Formula & Space group & Method & Calculated band gap [eV] \\
\hline
ordered Al$_{0.5}$Ga$_{0.5}$Te$_{0.5}$Se$_{0.5}$ & Pm & PBE+D4 & 0.62 \\